Simulation summary

PdO2 (Pnnm) / r²SCAN / heat of formation: -0.45 eV per atom
WMo3Re4 (C2) / r²SCAN / heat of formation: 0.03 eV per atom
NiMg3O4 (Pm-3m, cubic) / r2SCAN+U / heat of formation: -2.61 eV per atom
half-Heusler magnesium silver antimonide / r²SCAN / heat of formation: -0.27 eV per atom
CrScS3 (P6_322, hexagonal) / HSE06 / heat of formation: -1.53 eV per atom
AuPtIrTa (I-4m2, tetragonal) / r²SCAN / heat of formation: -0.47 eV per atom
NbHfP (Pnma, orthorhombic) / r²SCAN / heat of formation: -1.13 eV per atom
CuOs8Mn (P-3m1, trigonal) / r²SCAN / heat of formation: 0.01 eV per atom